Simulation summary

amorphous In-Ga-Zn oxide (In:Ga:Zn = 1:3:6), Ga atom (neighbours O at 1.83, 1.85 and 1.87 Å; nearest metal Zn at 3.01 Å; 1.8 Å from the defect) with the most spin in its sphere at an O vacancy (charge +1; the missing O was bonded to 1 Ga and 3 Zn; nearest metals Zn at 1.8 Å, Ga at 1.8 Å, Zn at 2.4 Å, Zn at 2.7 Å and Zn at 3.3 Å) by r²SCAN (remark: not checked against measurements; a learned potential made the glass; this method's Ga and In couplings were 30 to 70% too small in two measured radicals; the isotropic part lacks core polarization; this form is never the stable one in HSE06) -> Fermi contact term of the ⁶⁹Ga nucleus 1410 MHz, ⁶⁹Ga hyperfine tensor principal component with the smallest absolute value 1346 MHz, intermediate-magnitude ⁶⁹Ga A-tensor principal component 1347 MHz, principal ⁶⁹Ga HFCC (largest in magnitude) 1536 MHz
amorphous Ga2O3, Ga atom (neighbours O at 1.84, 1.84, 1.87 and 1.89 Å; nearest metal Ga at 3.11 Å; 2.43 Å from the defect) at interstitial H (charge 0; as unbonded H; nearest metals Ga at 2.4 Å, Ga at 2.4 Å, Ga at 2.5 Å, Ga at 2.7 Å and Ga at 3.0 Å) by r²SCAN (remark: a learned potential made the glass; this method's Ga and In couplings were 30 to 70% too small in two measured radicals; the isotropic part lacks core polarization; this form is never the stable one in HSE06) -> Fermi contact term of the ⁶⁹Ga nucleus -53.7 MHz, ⁶⁹Ga hyperfine tensor principal component with the smallest absolute value -51.2 MHz, intermediate-magnitude ⁶⁹Ga A-tensor principal component -54.6 MHz, principal ⁶⁹Ga HFCC (largest in magnitude) -55.4 MHz
a-GaZnO (Ga:Zn = 5:1), Ga atom (neighbours O at 1.78, 1.82, 1.88 and 1.88 Å; nearest metal Ga at 2.98 Å; 4.59 Å from the defect) at an O vacancy (charge +1; the missing O was bonded to 2 Ga and 1 Zn; nearest metals Ga at 1.9 Å, Ga at 1.9 Å, Zn at 2.6 Å, Ga at 3.1 Å and Ga at 3.3 Å) by LAK on r²SCAN geometries (remark: not checked against measurements; a learned potential made the glass; the isotropic part lacks core polarization; this form is never the stable one in HSE06) -> Fermi contact term of the ⁶⁹Ga nucleus 54.9 MHz, ⁶⁹Ga hyperfine tensor principal component with the smallest absolute value 50.9 MHz, intermediate-magnitude ⁶⁹Ga A-tensor principal component 51.5 MHz, principal ⁶⁹Ga HFCC (largest in magnitude) 62.2 MHz
a-GaZnO (Ga:Zn = 1:1), Ga atom (neighbours O at 1.81, 1.81, 1.85 and 1.91 Å; nearest metal Ga at 2.96 Å; 4.61 Å from the defect) at an O vacancy (charge +1; the missing O was bonded to 1 Ga and 2 Zn; nearest metals Ga at 1.6 Å, Zn at 1.6 Å, Zn at 2.5 Å, Ga at 3.3 Å and Ga at 3.3 Å) by r²SCAN (remark: not checked against measurements; a learned potential made the glass; this method's Ga and In couplings were 30 to 70% too small in two measured radicals; the isotropic part lacks core polarization; this form is never the stable one in HSE06) -> Fermi contact term of the ⁶⁹Ga nucleus 53.8 MHz, ⁶⁹Ga hyperfine tensor principal component with the smallest absolute value 49.5 MHz, intermediate-magnitude ⁶⁹Ga A-tensor principal component 49.9 MHz, principal ⁶⁹Ga HFCC (largest in magnitude) 62.0 MHz
a-InGaO (In:Ga = 1:5), metal with the most spin at an O vacancy (charge +1) by HSE06 on r²SCAN geometries (remark: not checked against measurements; a learned potential made the glass; this method's Ga and In couplings were 30 to 70% too small in two measured radicals; the isotropic part lacks core polarization; such forms are almost never the stable ones; some sites may ionize in a larger cell; some sites aren't minima in HSE06) -> isotropic ⁶⁹Ga hyperfine coupling (mean over 21 sites where that is Ga) 2132 MHz, isotropic ⁶⁹Ga hyperfine coupling (lowest of 21 sites where that is Ga) 1134 MHz, isotropic ⁶⁹Ga hyperfine coupling (highest of 21 sites where that is Ga) 4160 MHz, scatter (1σ) of the isotropic ⁶⁹Ga hyperfine coupling (over 21 sites where that is Ga) 853 MHz, isotropic ⁶⁹Ga hyperfine coupling (mean over the 18 sites where it's bonded to 3 O) 2210 MHz, isotropic ⁶⁹Ga hyperfine coupling (mean over the 3 sites where it's bonded to 4 O) 1666 MHz
amorphous InGaZnO4 of low density (4.75 g/cm³), Ga atom (neighbours O at 1.81, 1.83 and 1.83 Å; nearest metal In at 3.02 Å; 2.05 Å from the defect) at an O vacancy (charge +1; the missing O was bonded to 2 In, 1 Ga and 1 Zn; nearest metals Ga at 2.1 Å, In at 2.1 Å, Zn at 2.6 Å, In at 2.6 Å and Zn at 3.5 Å) by HSE06 on r²SCAN geometries (remark: not checked against measurements; a learned potential made the glass; this method's Ga and In couplings were 30 to 70% too small in two measured radicals; the isotropic part lacks core polarization; this form is never the stable one in HSE06) -> Fermi contact term of the ⁶⁹Ga nucleus 585 MHz, ⁶⁹Ga hyperfine tensor principal component with the smallest absolute value 555 MHz, intermediate-magnitude ⁶⁹Ga A-tensor principal component 557 MHz, principal ⁶⁹Ga HFCC (largest in magnitude) 644 MHz
a-InGaO (In:Ga = 1:1), Ga atom (neighbours O at 1.80, 1.85 and 1.86 Å; nearest metal In at 2.95 Å; 1.65 Å from the defect) with the most spin in its sphere at an O vacancy (charge +1; the missing O was bonded to 2 In and 1 Ga; nearest metals Ga at 1.7 Å, In at 1.9 Å, In at 2.7 Å, Ga at 3.1 Å and Ga at 3.2 Å) by r²SCAN (remark: not checked against measurements; a learned potential made the glass; this method's Ga and In couplings were 30 to 70% too small in two measured radicals; the isotropic part lacks core polarization; this form is never the stable one in HSE06) -> Fermi contact term of the ⁶⁹Ga nucleus 1322 MHz, ⁶⁹Ga hyperfine tensor principal component with the smallest absolute value 1258 MHz, intermediate-magnitude ⁶⁹Ga A-tensor principal component 1260 MHz, principal ⁶⁹Ga HFCC (largest in magnitude) 1446 MHz
amorphous Ga-Zn oxide (Ga:Zn = 2:1), Ga atom (neighbours O at 1.84, 1.88, 1.90 and 1.92 Å; nearest metal Ga at 3.02 Å; 6.54 Å from the defect) at an O vacancy (charge +1; the missing O was bonded to 3 Ga; nearest metals Ga at 1.5 Å, Ga at 2.2 Å, Ga at 2.6 Å, Zn at 3.3 Å and Ga at 3.3 Å) by r²SCAN (remark: not checked against measurements; a learned potential made the glass; this method's Ga and In couplings were 30 to 70% too small in two measured radicals; the isotropic part lacks core polarization; this form is never the stable one in HSE06) -> Fermi contact term of the ⁶⁹Ga nucleus 164 MHz, ⁶⁹Ga hyperfine tensor principal component with the smallest absolute value 159 MHz, intermediate-magnitude ⁶⁹Ga A-tensor principal component 159 MHz, principal ⁶⁹Ga HFCC (largest in magnitude) 174 MHz
non-crystalline In–Ga–Zn oxide with [In]:[Ga]:[Zn] = 2:1:3, Ga atom (neighbours O at 1.85, 1.86 and 1.91 Å; nearest metal Zn at 3.07 Å; 1.67 Å from the defect) with the most spin in its sphere at an O vacancy (charge +1; the missing O was bonded to 1 Ga and 2 Zn; nearest metals Ga at 1.7 Å, Zn at 2.0 Å, Zn at 2.1 Å, Zn at 3.0 Å and Ga at 3.5 Å) by LAK on r²SCAN geometries (remark: not checked against measurements; a learned potential made the glass; the isotropic part lacks core polarization; this form is never the stable one in HSE06) -> Fermi contact term of the ⁶⁹Ga nucleus 2086 MHz, ⁶⁹Ga hyperfine tensor principal component with the smallest absolute value 2013 MHz, intermediate-magnitude ⁶⁹Ga A-tensor principal component 2014 MHz, principal ⁶⁹Ga HFCC (largest in magnitude) 2229 MHz
non-crystalline In–Ga–Zn oxide with [In]:[Ga]:[Zn] = 2:3:1, Ga atom (neighbours O at 1.83, 1.84 and 1.87 Å; nearest metal In at 2.95 Å; 1.89 Å from the defect) with the most spin in its sphere at an O vacancy holding one H (charge 0; as H on metal; the missing O was bonded to 1 In and 2 Ga; nearest metals Ga at 1.9 Å, In at 1.9 Å, Ga at 2.1 Å, Ga at 3.1 Å and Ga at 3.6 Å) by HSE06 on r²SCAN geometries (remark: not checked against measurements; a learned potential made the glass; this method's Ga and In couplings were 30 to 70% too small in two measured radicals; the isotropic part lacks core polarization; this form is never the stable one in HSE06) -> Fermi contact term of the ⁶⁹Ga nucleus 1755 MHz, ⁶⁹Ga hyperfine tensor principal component with the smallest absolute value 1693 MHz, intermediate-magnitude ⁶⁹Ga A-tensor principal component 1694 MHz, principal ⁶⁹Ga HFCC (largest in magnitude) 1880 MHz
non-crystalline In–Ga–Zn oxide with [In]:[Ga]:[Zn] = 5:1:6, Ga atom (neighbours O at 1.82, 1.84 and 1.95 Å; nearest metal Zn at 2.69 Å; 2.47 Å from the defect) with the most spin in its sphere at an O vacancy holding one H (charge 0; as H on metal; the missing O was bonded to 3 In and 1 Ga; nearest metals In at 2.2 Å, Ga at 2.5 Å, In at 2.7 Å, In at 2.9 Å and Zn at 3.4 Å) by LAK on r²SCAN geometries (remark: not checked against measurements; a learned potential made the glass; it may ionize in a larger cell; the isotropic part lacks core polarization; this form is never the stable one in HSE06) -> Fermi contact term of the ⁶⁹Ga nucleus 1268 MHz, ⁶⁹Ga hyperfine tensor principal component with the smallest absolute value 1205 MHz, intermediate-magnitude ⁶⁹Ga A-tensor principal component 1210 MHz, principal ⁶⁹Ga HFCC (largest in magnitude) 1388 MHz
non-crystalline In–Ga–Zn oxide with [In]:[Ga]:[Zn] = 3:1:1, Ga atom (neighbours O at 1.86, 1.87, 1.88 and 1.89 Å; nearest metal Ga at 2.98 Å; 3.97 Å from the defect) at an O vacancy holding one H (charge 0; as H on metal; the missing O was bonded to 2 In, 1 Ga and 1 Zn; nearest metals In at 2.0 Å, In at 2.1 Å, In at 2.5 Å, Zn at 2.6 Å and Ga at 3.2 Å) by LAK on r²SCAN geometries (remark: not checked against measurements; a learned potential made the glass; the isotropic part lacks core polarization; this form is never the stable one in HSE06) -> Fermi contact term of the ⁶⁹Ga nucleus 45.6 MHz, ⁶⁹Ga hyperfine tensor principal component with the smallest absolute value 41.9 MHz, intermediate-magnitude ⁶⁹Ga A-tensor principal component 42.1 MHz, principal ⁶⁹Ga HFCC (largest in magnitude) 52.7 MHz